Computed values

Q: What does r2SCAN give for the recoil ejection of O from the surface of fluorinated monoclinic ZrO2(-111), with 18.0 F per nm² (kick 25° from the outward normal at a random open azimuth to the O atom, which has 3 O-Zr bonds to the surface and lies 1.89 Å below the highest atom, 1.33 nm² cell at 0 K)?
A: The pre-kick mean O-Zr bond length to the surface is 2.06 Å, the Bader partial charge on the recoil oxygen atom before it is kicked is -1.26 e and the average net atomic charge (Bader) per Zr atom bonded to it before the recoil is applied is 2.75 e.